First-principles data

crystal	symmetry	system	theory	remark	substitution energy E_sub [eV]
HgCuAgGeSe₄	I-4	Ga substitutional on Hg (Ga(Hg)), 1 of 4 replaced	DFT (r2SCAN)	-	-0.25
AlCuSTe	I2₁2₁2₁	Si substitutional on Al (Si(Al)), 1 of 8 replaced	DFT (LDA)	doubtful: it includes the strain energy of another functional's geometry	2.25
beta2-ThNa₂F₆	-	O substitutional on F (O(F)) (3-fold site), 1 of 18 replaced	DFT (r2SCAN)	-	4.06
Ta₂CN	P-6m2	Si substitutional on C (Si(C)), 1 of 8 replaced	MS-B86bl	doubtful: it includes the strain energy of another functional's geometry	3.43
AlMgNa₂F₇	Imma	O substitutional on F (O(F)) (next to 1 Al), 1 of 28 replaced	r2SCAN+D3(BJ)-ATM	doubtful: it includes the strain energy of another functional's geometry	4.04
wurtzite cadmium sulfide	-	Sn substitutional on Cd (Sn(Cd)), 1 of 24 replaced	rMS-RPBEl	-	1.22
Al₈C₃N₄	R-3m	Ag substitutional on Al (Ag(Al)) (next to 3 C), 1 of 24 replaced	DFT (PBEsol)	-	5.09
Nb₃ZrC₃	R3m	Hf substitutional on Zr (Hf(Zr)), 1 of 4 replaced	DFT (r2SCAN)	-	-0.07
GaPd₂Mg	P4/mmm	Li substitutional on Ga (Li(Ga)), 1 of 8 replaced	DFT (r2SCAN)	-	0.10
Cr23C6	Fm-3m	Re substituting for Cr (12-fold site), 1 in 23	MS-B86bl	-	0.36
Ca2CuO3	Immm	La substituting for Ca, 1 in 10	r2SCAN+SOC	doubtful: it includes the strain energy of another functional's geometry	-1.08
2H-tungsten ditelluride	P6₃/mmc	Al substitutional on W (Al(W)), 1 of 8 replaced	DFT (PBEsol)	doubtful: it includes the strain energy of another functional's geometry	1.35